Calculated properties

surface reaction CH3C(CH)CC(CH2)CH3* + O* ⟶ CH3C(CH)CC(CH)CH3* + OH* on the Ru(10-11) slab by optB88-vdW//rev-vdW-DF2 (remark: the same calculation in rev-vdW-DF2 missed its lab check) => activation barrier from the separately adsorbed reactants 1.39 eV
surface reaction HCOOH* + Br* ⟶ HCOO* + HBr* on the Mo(321) slab by rev-vdW-DF2 (remark: this method missed its lab check) => activation barrier from the separately adsorbed reactants 1.47 eV
surface reaction CCHCHCCCHO* + O* ⟶ CCHCHCCCO* + OH* on the Ir(211) slab by rev-vdW-DF2 (remark: this method missed its lab check) => activation barrier from the separately adsorbed reactants 1.66 eV
reaction MoO2Br2* + Si* → MoO2Br* + SiBr* on Si-terminated tetragonal MoSi2(112) precovered with 12.1 O per nm², in-plane cell area 1.24 nm² by RPBE//rev-vdW-DF2 (remark: the surface itself rearranges; the layer rearranges into a higher form than its reference, and a lower one may exist; it may split as it lands; the layer has a lower arrangement that the search missed; the barrier may be too high, as the path starts above the reactants' lowest state; the saddle has no imaginary mode on a rigid slab; may include a further rebuilding of the surface) => activation barrier from the separately adsorbed reactants 4.05 eV
surface reaction Al(CH3CH(CH2)CH3)3(ads) + TiF4(ads) → Al(CH3CH(CH2)CH3)3F(ads) + TiF3(ads) on Al-terminated Al3Ti(110) by RPBE//rev-vdW-DF2 (remark: the saddle is only one stage's, and another may be higher; DFT didn't follow the whole path) => activation barrier from the separately adsorbed reactants 1.19 eV
surface reaction CH3C(O)CHC(O)CH2O* + O* ⟶ CH3C(O)CHC(O)CHO* + OH* on the Cu(111) slab by optB88-vdW//rev-vdW-DF2 (remark: the same calculation in rev-vdW-DF2 missed its lab check) => activation barrier from the separately adsorbed reactants 0.76 eV
H transfer from CH3CH2OH* to hfac* to form Hhfac* and CH3CH2O* on the Rh(111) surface, Hhfac: hexafluoroacetylacetone (enol), hfac: hexafluoroacetylacetonate by RPBE//rev-vdW-DF2 (remark: a lower minimum lies just before the saddle) => activation barrier from the separately adsorbed reactants 0.28 eV
surface reaction WO2Cl2* + B* ⟶ WO2Cl* + BCl* on the W(110) slab by RPBE//rev-vdW-DF2 (remark: a pose with a barely broken bond is lower) => activation barrier from the separately adsorbed reactants 0.22 eV
elementary step *EtCp + *O → *cyclo[C(CHCH3)CHCHCHCH] + *OH over Ni(111) by optB88-vdW//rev-vdW-DF2 (remark: the same calculation in rev-vdW-DF2 missed its lab check; the barrier may be too low, as DFT didn't follow the whole path) => activation barrier from the separately adsorbed reactants 0.98 eV
reaction HCl* + O* → OH* + Cl* on Si-terminated MnP-type RhSi(011) (axes b < a < c) by r2SCAN+rVV10//rev-vdW-DF2 (remark: the same calculation in rev-vdW-DF2 missed its lab check) => activation barrier from the separately adsorbed reactants 0.03 eV